| Compound | Symmetry | Case | Functional | Remark | Result |
|---|---|---|---|---|---|
| MgGa2SnO6 | R3 | - | HSE06+BSE | - | median optical transition energy 9.019 eV |
| SrPbHf2O6 | Imm2 | - | OFR2 | - | median optical transition energy 6.848 eV |
| RbNiO6I | P312 | - | HSE06 hybrid DFT | doubtful: two programs disagree under PBEsol | median optical transition energy 6.542 eV |
| As3AuO6 | C2/m | at 2 GPa | DFT (PBEsol) | - | median optical transition energy 5.938 eV |
| cesium hexafluoroscandate (Cs3ScF6) | Fm-3m | keeping the Rb3ScF6 lattice | r2SCAN meta-GGA | - | median optical transition energy 13.87 eV |
| HfOI2 | R3m | - | rev-vdW-DF2 | - | median optical transition energy 4.553 eV |
| PbBF5 | Pmn21 | keeping the BaBF5 lattice | DFT (PBEsol) | - | median optical transition energy 8.757 eV |
| chalcopyrite magnesium silicon arsenide | - | +0.75% [100]/[001] shear strain | SCAN | - | median optical transition energy 4.532 eV; strain energy per atom 0.196 meV atom⁻¹; shear stress σ_s 0.359 GPa |
| LaHfSbO6 | P312 | - | MS1 | - | median optical transition energy 9.133 eV |
| SbGaO2Se | P4mm | biaxially strained by +1.5% in the (001) plane, cell otherwise fixed | DFT (PBEsol) | - | median optical transition energy 4.135 eV; strain energy per atom 6.073 meV atom⁻¹; mean biaxial stress (tension positive) 4.009 GPa |
| NaCuSe | Cmme | ε_biax = -2% in the (001) plane | DFT (PBEsol) | - | median optical transition energy 4.688 eV; strain energy per atom 1.204 meV atom⁻¹; mean biaxial stress (tension positive) -0.382 GPa |
| high-pressure clinoenstatite (magnesium metasilicate) | C2/c | ε_biax = -1% in the (100) plane | DFT (PBEsol) | - | median optical transition energy 12.31 eV; strain energy per atom 1.855 meV atom⁻¹; mean biaxial stress (tension positive) -2.637 GPa |
| TlAlPo2 | I4/mcm | ε_biax = +3% in the (001) plane | HSE06+BSE | - | median optical transition energy 2.976 eV |
| tetradymite-type Bi2Se2Te | - | under uniaxial strain of +3.6% in the [0001] direction, other dimensions fixed | rev-vdW-DF2 | - | median optical transition energy 2.084 eV; strain energy per atom 4.060 meV atom⁻¹; uniaxial stress (tension positive) 1.055 GPa |
| HfZrSnS3Se3 | Cm | on the lattice of HfZrTiS3Se3 | rev-vdW-DF2 | - | median optical transition energy 2.929 eV |
| BeHg3SeTe3 | Amm2 | pressure: 2 GPa | TASK | - | median optical transition energy 3.900 eV |
| thortveitite-type scandium pyrogermanate | C2/m | - | r2SCAN meta-GGA | - | median optical transition energy 9.232 eV |
| 4H-tin(IV) sulfide | - | uniaxial [11-20] strain of -1% | r2SCAN+D3(BJ) | - | median optical transition energy 5.895 eV; strain energy per atom 0.961 meV atom⁻¹; uniaxial stress (tension positive) -1.304 GPa |
| sodium bisulfide (NaHS) | P4/nmm | - | BEEF-vdW | doubtful: it relaxed to a cell whose proportions differ from the given one's by over 8% | median optical transition energy 7.811 eV |
| SrN6 | P21/m | - | DFT (PBEsol) | - | median optical transition energy 5.692 eV |
| Al2SbP | I-42d | - | DFT (PBEsol) | - | median optical transition energy 3.893 eV |
| BiF3 | P63/mmc | at 10 GPa | r2SCAN meta-GGA | - | median optical transition energy 8.732 eV |
| GeCl3 | R-3 | pressure: 2 GPa | G0W0+BSE | - | median optical transition energy 10.84 eV |
| Rb2CsYF6 | Fm-3m | - | HSE06 hybrid DFT | doubtful: two programs disagree under PBEsol | median optical transition energy 16.23 eV |